CaFCl in P4/nmm, No. 129, (001) biaxial strain, ε = +1.5% by optB88-vdW → elastic strain energy 2.083 meV/atom, mean in-plane stress (negative in compression) 1.200 GPa
Zn$_{2}$CdO$_{3}$ in Cmc2$_{1}$, No. 36, (001) biaxial strain, ε = +1% by PBE → elastic strain energy 1.407 meV/atom, mean in-plane stress (negative in compression) 1.631 GPa
AlN in Fm-3m, No. 225, (111) biaxial strain, ε = +2% by MACE-MPA-0 (machine-learned potential) → elastic strain energy 13.09 meV/atom, mean in-plane stress (negative in compression) 11.98 GPa
SrRuO$_{3}$ in Pnma, No. 62, ε_[001] = -2%, uniaxial by SevenNet-l3i5 (machine-learned potential) → elastic strain energy 2.038 meV/atom, uniaxial tensile stress (negative in compression) -2.545 GPa
BiSbSe3 in Cc, +2% biaxial strain in the (100) plane, other dimensions held by WC → elastic strain energy 6.752 meV/atom, mean in-plane stress (negative in compression) 1.907 GPa
Ru, +1.5% biaxial strain parallel to (10-10), zero out-of-plane strain by GFN1-xTB (tight binding) → elastic strain energy 10.57 meV/atom, mean in-plane stress (negative in compression) 7.362 GPa
HfZrTi$_{2}$O$_{8}$ in Pm, No. 6, sheared by +4.5% between the [001] and [010] axes by PBEsol → elastic strain energy 4.419 meV/atom, tangential stress 1.680 GPa
orthorhombic tridymite (SiO$_{2}$) in C222$_{1}$, No. 20, (001) biaxial strain, ε = +0.75% by PBEsol → elastic strain energy 0.168 meV/atom, mean in-plane stress (negative in compression) 0.491 GPa
HfTiNb$_{2}$N$_{4}$ in Pmm2, No. 25, (001) biaxial strain, ε = -0.75% by PET-MAD-S 1.6 (machine-learned potential) → elastic strain energy 1.729 meV/atom, mean in-plane stress (negative in compression) -3.464 GPa
FeCo$_{4}$ in C2/m, No. 12, ε = +3% along [100], all other strain components zero by PBEsol (remark: doubtful) → elastic strain energy 11.37 meV/atom
Cd3Hg3S5Se in P3m1, -3% biaxial strain in the (0001) plane, other dimensions held by Stillinger-Weber (force field) → elastic strain energy 22.23 meV/atom, mean in-plane stress (negative in compression) -4.912 GPa
NaAlSi in P4/nmm, No. 129, (110) biaxial strain, ε = -0.5% by PET-OMat-S (machine-learned potential) → elastic strain energy 0.227 meV/atom, mean in-plane stress (negative in compression) -0.353 GPa
ThCr2Si2-type BaPd2As2 in I4/mmm, +2.4% biaxial strain in the (001) plane by PET-MAD-S 1.6 (machine-learned potential) → elastic strain energy 8.564 meV/atom, mean in-plane stress (negative in compression) 2.623 GPa
HgCd$_{3}$S$_{2}$Se$_{2}$ in P3m1, No. 156, (0001) biaxial strain, ε = +2% by r²SCAN → elastic strain energy 5.471 meV/atom, mean in-plane stress (negative in compression) 1.706 GPa
TiNbC$_{2}$ in P4/mmm, No. 123, (001) biaxial strain, ε = +1.5% by SevenNet-l3i5 (machine-learned potential) → elastic strain energy 10.19 meV/atom, mean in-plane stress (negative in compression) 9.689 GPa
WMo$_{3}$S$_{8}$ in Pmm2, No. 25, sheared by +5.4% between the [100] and [010] axes by PET-OMat-S+D3(BJ) (machine-learned potential) → elastic strain energy 1.813 meV/atom, tangential stress 0.533 GPa
Cu$_{2}$CdSnO$_{4}$ in C2/m, No. 12, +1.5% biaxial strain parallel to (001), zero out-of-plane strain by MACE-MPA-0 (machine-learned potential) → elastic strain energy 5.354 meV/atom, mean in-plane stress (negative in compression) 3.765 GPa
SnSiGe$_{2}$ in P3m1, No. 156, (0001) biaxial strain, ε = +2% by PET-MAD-S 1.6 (machine-learned potential) → elastic strain energy 8.432 meV/atom, mean in-plane stress (negative in compression) 2.615 GPa
δ′-Ti$_{2}$N, (100) biaxial strain, ε = -1.5% by GFN1-xTB (tight binding) → elastic strain energy 2.375 meV/atom, mean in-plane stress (negative in compression) -2.722 GPa
Ag$_{2}$CuAl$_{9}$ in P4/mmm, No. 123, (001) biaxial strain, ε = +1.6% by PET-OMat-S (machine-learned potential) → elastic strain energy 2.269 meV/atom, mean in-plane stress (negative in compression) 1.391 GPa
ZrV$_{5}$CN$_{5}$ in P3m1, No. 156, (0001) biaxial strain, ε = -1% by PET-OMat-S (machine-learned potential) → elastic strain energy 3.571 meV/atom, mean in-plane stress (negative in compression) -6.229 GPa
MgZn$_{3}$O$_{4}$ in Pm, No. 6, sheared by +4.5% between the [100] and [001] axes by rigid-ion Morse (force field) → elastic strain energy 3.105 meV/atom, tangential stress 1.889 GPa
AsI3 in R-3, +1% uniaxial strain along [1-100] by PET-MAD-S 1.6+D3(BJ) (machine-learned potential) → elastic strain energy 0.248 meV/atom, uniaxial tensile stress (negative in compression) 0.200 GPa
Al$_{5}$GaAs$_{4}$Sb$_{2}$ in P1, No. 1, (100) biaxial strain, ε = +2% by PBE → elastic strain energy 7.777 meV/atom, mean in-plane stress (negative in compression) 2.401 GPa